DFT results

When the Pd/Ru(0001) surface is calculated with our DFT code (PBE), the d-band centre (εd) is -2.34 eV, the minimum site-exchange energy with the second layer is 1.00 eV, the OH adsorption energy minus the scaling prediction is -0.08 eV and the ORR overpotential is 0.927 V.
When Pd3Rh/Rh(111) at +2% strain, 200 °C is calculated with VASP (RPBE), the d-band centre (εd) is -1.97 eV, the minimum site-exchange energy with the second layer is 0.40 eV, the energy of adsorption of CO on the surface is -1.66 eV, the metal–CO stretching frequency for on-top CO is 491 cm⁻¹ and the C–O stretching frequency of atop CO is 2026 cm⁻¹.
We ran RPBE on the Rh3Cu overlayer on Ir(111) (−0.3% strain, 180 °C) and found that its d-band centre (εd) is -1.71 eV and its minimum site-exchange energy with the second layer is 0.23 eV.
When the Pd3Au overlayer on Pd(111) (−0.2% strain, 60 °C) is calculated with RPBE, the d-band centre (εd) is -1.71 eV, the minimum site-exchange energy with the second layer is 0.34 eV and the energy of adsorption of CO on the surface is -1.59 eV.
When Pd3Rh/Rh/Ir(111) at +1% strain, 250 °C is calculated with our DFT code (PBE), the d-band centre (εd) is -2.19 eV, the minimum site-exchange energy with the second layer is 0.48 eV, the energy of adsorption of CO on the surface is -1.94 eV, the metal–CO stretching frequency for on-top CO is 497 cm⁻¹ and the C–O stretching frequency of atop CO is 2020 cm⁻¹.
We ran RPBE on the Rh3Ag overlayer on Rh(111) (+2% strain, 150 °C) and found that its d-band centre (εd) is -1.57 eV, its minimum site-exchange energy with the second layer is 1.10 eV and its energy of adsorption of CO on the surface is -1.73 eV.
When Pt/Re/Ru(0001) (ε = −2%, T = 170 °C) is calculated with VASP (RPBE), the d-band centre (εd) is -2.84 eV, the minimum site-exchange energy with the second layer is 0.86 eV, the energy of adsorption of CO on the surface is -0.936 eV, the metal–CO stretching frequency for on-top CO is 473 cm⁻¹ and the C–O stretching frequency of atop CO is 2068 cm⁻¹.
When the Cu3Rh-covered rhodium (111) slab strained by −1% is calculated with VASP (RPBE), the d-band centre (εd) is -1.97 eV, the minimum site-exchange energy with the second layer is 0.24 eV, the ORR overpotential is 1.30 V and the hydrogen overpotential is 0.20 V.
We ran our DFT code (PBE) on the Au3Pd overlayer on Ir(111) (+1.5% strain, 150 °C) and found that its d-band centre (εd) is -3.59 eV, its minimum site-exchange energy with the second layer is 0.85 eV, its C–O stretching frequency of atop CO is 2068 cm⁻¹ and its desorption temperature (Td) is 310 K.
When the Pt3Ag overlayer on Ir(111) (−0.3% strain, 180 °C) is calculated with VASP (RPBE), the d-band centre (εd) is -2.35 eV, the minimum site-exchange energy with the second layer is 0.90 eV, the C–O stretching frequency of atop CO is 2060 cm⁻¹ and the CO surface coverage is 0.14 ML.
When Pd on Pt(111) at +0.5% strain and 400 °C is calculated with RPBE, the d-band centre (εd) is -1.82 eV, the minimum site-exchange energy with the second layer is -0.04 eV and the energy of adsorption of CO on the surface is -1.54 eV.
We ran our DFT code (PBE) on Rh3Ag/Ir(111) and found that its d-band centre (εd) is -1.84 eV, its minimum site-exchange energy with the second layer is 0.22 eV, its ORR overpotential is 1.43 V, its hydrogen overpotential is 0.44 V and its electrochemical dissolution potential is 0.61 V.
We ran VASP (RPBE) on Pt/Pd/Ir(111) at −1.5% strain and found that its d-band centre (εd) is -2.17 eV, its minimum site-exchange energy with the second layer is 0.06 eV, its OH adsorption energy minus the scaling prediction is 0.26 eV and its ORR overpotential is 0.386 V.
When Pd-covered Ir(111) at a strain of −2% is calculated with VASP (RPBE), the d-band centre (εd) is -2.10 eV, the minimum site-exchange energy with the second layer is 0.56 eV, the OH adsorption energy minus the scaling prediction is 0.08 eV and the ORR overpotential is 0.626 V.
When the Rh3Pd overlayer on Ir/Pt(111) (−1% strain, 150 °C) is calculated with our DFT code (PBE), the d-band centre (εd) is -1.91 eV, the minimum site-exchange energy with the second layer is 0.05 eV, the energy of adsorption of CO on the surface is -1.99 eV and the C–O stretching frequency of atop CO is 2024 cm⁻¹.
When a slab of Pd3Cu on Pt(111) with an interlayer of rhodium (strained by +2%) is calculated with RPBE, the d-band centre (εd) is -1.89 eV.